Computed values

We ran rev-vdW-DF2 on hexagonal Mo3 S8 Ti1 (P$\bar{6}$m2) and found that its D(E) averaged from about 0.4 eV below to about 0.4 eV above E$_F$ is 0.138 states/eV per atom.

We ran PET-OMat-S (machine-learned potential) on rhombohedral C5 Cr1 Nb2 Zr2 (R$\bar{3}$m) and found that its single-crystal elastic constant C44 is 175.4 GPa, its Voigt-Reuss-Hill Poisson ratio ν$_{VRH}$ is 0.227, its longitudinal sound speed in the polycrystalline material is 8.173 km/s, its aggregate shear-wave velocity V$_S$ is 4.857 km/s and its Θ$_D$ (elastic) is 709.6 K.

We ran LDA on rhombohedral C1 Ge4 Si4 Sn1 (R3m) (under 6 GPa) and found that its cell parameter a is 3.717 Å, its lattice parameter c is 46.61 Å, its calculated density is 4.766 g/cm3, its mean nearest-neighbor separation is 2.222 Å, its smallest first-neighbour distance of carbon is 1.871 Å and its longest C–neighbour distance in the first coordination sphere is 1.871 Å.

We ran LDA on monoclinic Cd2 Hg3 S3 Te3 Zn1 (Cm) ((001)-plane biaxial strain: -0.5%) and found that its atomic volume is 27.7 Å³ per atom.